Computed values

initially bare TiN(100), then modified (N replaced by 3 Cl: 2.8 per nm²), recoil ejection of TiCl4 from the surface, kick along the outward normal to the group TiCl4 as a whole with ligands that it shared with its neighbours, which has 1 Ti-N and 4 Cl-Ti bonds to the surface and whose Ti lies 0.48 Å below the highest atom, 0.71 nm² cell at 0 K, one trajectory after a recoil of 8.415 eV by r2SCAN molecular dynamics → strongest force attracting the TiCl₄ species back towards the surface 5.32 eV/Å, outward z-displacement of TiCl₄ at the point of maximum force 0.460 Å, angle between the TiCl₄ velocity and the surface normal at the moment of escape 1 deg, translational kinetic energy of TiCl₄ parallel to the surface at the moment of escape 0.00 eV, internal kinetic energy E_kin,int of TiCl₄ on clearing the surface 0.74 eV, lattice kinetic energy as the departing TiCl₄ clears the slab 0.94 eV